Calculated properties

PBEsol run on SnRu3Sc2 (space group C2/m) finished: density of states within about 0.4 eV of the Fermi level = 0.790 states/eV per atom
LDA run on NiCoIr10 (space group I4/mmm) finished: density of states within about 0.4 eV of the Fermi level = 1.135 states/eV per atom, spin polarisation near the Fermi level = -8.82 %, largest spin moment on one atom = 1.160 μB
r2SCAN+rVV10 run on InCuSiGeO6 (space group R3) finished: density of states within about 0.4 eV of the Fermi level = 0.584 states/eV per atom
r2SCAN run on AgCdPt3 (space group P2/m) finished: density of states within about 0.4 eV of the Fermi level = 0.531 states/eV per atom, shear modulus (Hill average) = 55.44 GPa, Young's modulus (Hill average) = 151.7 GPa, highest zone-centre vibration of the computed cell = 200.1 cm⁻¹, energy of mixing from Pt3Ag2 and Pt3Cd2 in the R-3m structure = -38.49 meV/atom, Poisson's ratio (Hill average) = 0.368
r2SCAN run on V6GeSn5 (space group P3m1) (remark: doubtful) finished: density of states within about 0.4 eV of the Fermi level = 0.650 states/eV per atom, spin polarisation near the Fermi level = -2.08 %, largest spin moment on one atom = 2.491 μB
revTPSS run on Sn2In3GeSb3 (space group R3) finished: density of states within about 0.4 eV of the Fermi level = 0.383 states/eV per atom
WC run on Au9Nb2Hf (space group P-3m1) finished: density of states within about 0.4 eV of the Fermi level = 1.403 states/eV per atom
PBEsol run on ordered NbMo0.5W0.5 (space group Imm2) finished: density of states within about 0.4 eV of the Fermi level = 0.688 states/eV per atom, highest zone-centre vibration of the computed cell = 257.4 cm⁻¹, energy of mixing from NbW and NbMo in the Fd-3m structure = -0.542 meV/atom
r2SCAN run on NiCoAs (space group P-62m) finished: density of states within about 0.4 eV of the Fermi level = 0.799 states/eV per atom
HSE06 run on ordered ScNbSn0.75Ge0.25 (space group I4mm) finished: density of states within about 0.4 eV of the Fermi level = 0.657 states/eV per atom
rVV10 run on VTa5C6 (space group P-3m1) finished: density of states within about 0.4 eV of the Fermi level = 0.364 states/eV per atom
optB88-vdW run on Nb2Ta3HfC6 (space group P3m1) finished: density of states within about 0.4 eV of the Fermi level = 0.314 states/eV per atom